DFT results

Q: What does B3LYP-D4/C-PCM with no outer waters give for aqueous [SiO2F2]²⁻ (tetrahedral, singlet)?
A: The interatomic distance between bonded silicon and fluorine atoms is 1.671 Å and the Si–O bond length for the oxo ligand is 1.581 Å.